Calculations on an O atom (in C6O6W; bonded to C, and to 2 Hf of the surface) of reacted W(CO)6 (turned into C6H2NO6W (with NH2 from the slab, on Hf)) on aminated monoclinic HfO2(001), with 3.8 bridging NH2 and 3.8 bridging OH per nm² (coverage 0.95 per nm²) with HSE06 ΔSCF on r2SCAN+rVV10 geometries (remark: its lab check passed, but had no case like this; the surface is metastable, as it has a lower form; other products may be lower) yield a core-level O 1s binding energy (from the vacuum level of the adsorbate-free surface, calibrated to one measured line) of 536.32 eV and a core-level O 1s binding-energy shift (relative to the substrate's own line) of 1.63 eV.

Calculations on the etch step (*O)Si(OH)3 + H2O(g) + H2O(g) → *OH + H2O(g) + Si(OH)4(g) (H2O breaking the last Si-O back bond, with a second H2O as the proton's relay; once the site has reacted with 2 H2O) on amorphous SiO2 with 1.4 free OH per nm² (at the Si that starts bonded to O at 1.62, O at 1.62, O at 1.63 and O at 1.64 Å, whose 1.64 Å bond breaks, 1.45 nm² cell) with transition-state theory on rev-vdW-DF2//r2SCAN+rVV10 (remark: r2SCAN+rVV10 missed its lab check on barriers; a higher saddle may lie on the way; one patch of a glass that a learned potential made; one site of one small amorphous model; the products lie above the transition state; the surface is metastable, as it has a lower form) yield a log10 of the rate constant of crossing the barrier in s⁻¹ (from the adsorbed state, 25 °C) of -4.8, a log10 of the rate constant of crossing the barrier in s⁻¹ (from the adsorbed state, 250 °C) of 2.3 and a log10 of the rate constant of crossing the barrier in s⁻¹ (from the adsorbed state, 600 °C) of 6.0.

Calculations on a C atom (in C2H7OSi; bonded to 3 H and Si; one of 2 alike) of reacted SiMe3(OH) (split into C2H7OSi (on Al and O) and CH3 (on Al)) on bare (0001) surface of α-Al₂O₃ (adsorbed at an areal density of 0.73/nm²) with PBEsol ΔSCF on r2SCAN+rVV10 geometries (remark: not checked against measurements; other products may be lower) yield a core-level C 1s binding-energy shift (relative to C bonded to 3 H and Si in gaseous SiMe3(OH)) of -0.39 eV.

Calculations on a gold substitutional paired with interstitial vanadium in Si-I (most stable configuration of each charge state) with hybrid DFT (HSE06) (remark: the spin is unsure) yield a relaxation volume (charge 0) of 9.8 Å³, a slope of the formation energy with tensile biaxial strain in the (001) plane (charge 0, minimum over orientations) of -91 meV/%, a slope of the formation energy with tensile biaxial strain in the (001) plane (charge 0, maximum over orientations) of -45 meV/%, a slope of the formation energy with tensile strain under uniaxial stress along [110] (charge 0, minimum over orientations) of -69 meV/% and a slope of the formation energy with tensile strain under uniaxial stress along [110] (charge 0, maximum over orientations) of -14 meV/%.

With hybrid DFT (HSE06), we obtain for Pt_Al in Al₃InAs₄ in P4̄3m (alloy with ordered site occupancies) a highest stable charge of 1 e and a lowest stable charge of -2 e.